First-principles data

crystal; space group; system; theory; remark; work function Φ [eV]
TaCoCuAl; No. 216; (110) facet, 8.4 Å thick; r²SCAN+rVV10; -; 4.78
Ti4Pd; No. 139; (101) facet, 9.1 Å thick; r2SCAN; -; 3.28
Hf3Mn2Ag; No. 123; (110) facet, 4.4 Å thick; PBEsol; -; 3.92
AgZn2Ga; P4/mmm; (110) surface, 9.6 Å film; HISS; doubtful; 4.28
MnCo2Al; -; (110) film, about 10 Å thick, with Sn for the outermost Al; r2SCAN; -; 4.46
BaCuSn; No. 12; (010) facet, 8.7 Å thick; r2SCAN; -; 3.26
ScRhCuSi2; No. 119; (100) facet, 7.7 Å thick; r2SCAN; -; 4.24
NiCuSn2; No. 164; (11-20) facet, 8.0 Å thick; r2SCAN; -; 4.61
VWPd4; No. 123; (110) facet, 5.8 Å thick; HSE06; -; 4.52
ZrNi2Sn; P63/mmc; (11-20) surface, 10.6 Å film; LDA; -; 4.63
MgNb2Ir2; No. 127; (100) facet, 7.6 Å thick; HSEsol; -; 4.25
Mg5Rh6Bi; No. 65; (010) facet, 6.6 Å thick; r²SCAN+SOC; -; 4.34
ScPtGe; Pnma; (001) surface, 14.8 Å film; HSE06; -; 3.52
La2Au4Ag3; No. 69; (001) facet, 21.7 Å thick; PBEsol; -; 3.96
Ni5Ge; No. 12; (100) facet, 11.0 Å thick; PBEsol; -; 4.62
BaMgCu2; No. 166; (11-20) facet, 6.8 Å thick; r2SCAN; -; 2.90
LaGa3; No. 12; (001) facet, 6.9 Å thick; HSE06; -; 4.05
Ru3Ir; No. 44; (100) facet, 4.1 Å thick; PBEsol; -; 4.71
Cu5Ge; No. 12; (100) facet, 3.8 Å thick; r²SCAN+SOC; doubtful; 4.12
Mg2Au3Ag4; No. 12; (001) facet, 8.1 Å thick; LDA; -; 4.89
CaMgNi2In4; Amm2; (010) surface, 8.4 Å film; N12; -; 3.50
CaPtP; No. 194; (11-20) facet, 8.0 Å thick; mBEEF; -; 4.05
ScZnSn; No. 62; (001) facet, 12.3 Å thick; HSEsol; -; 4.37
BaIn3Bi; No. 107; (100) facet, 7.3 Å thick; HSE06; doubtful: the cells may differ in a second way, such as a distortion that only some of them made, so their differences needn't come from the stated change; 3.57
Pd2In3; No. 164; (11-20) facet, 9.1 Å thick; HSE06; -; 4.38
ordered Mg0.5Zn0.5O; No. 129; (100) facet, 4.5 Å thick; LDA; -; 4.78
CaMgPd; -; (100) slab, ca. 14 Å thick, outermost magnesium exchanged for tin; SG4; -; 3.89
BaPt2GeBi; No. 11; (010) facet, 4.7 Å thick; PBEsol; -; 2.83
UNiSb2; P4/nmm; (101) surface, 7.7 Å film; r2SCAN; doubtful; 4.56
LaBr2; -; Se substituting for Br in a sheet, 1 in 24; WC; doubtful: the cells may differ in a second way, such as a distortion that only some of them made, so their differences needn't come from the stated change; 4.04
MgAgZn2; No. 119; (100) facet, 6.1 Å thick; PBEsol; doubtful: the cell's symmetry or starting geometry may have kept it from a lower structure; 4.07
MnNb2S6; C2/m; sheet, 1 layer; HSE06; not the ground state; 5.98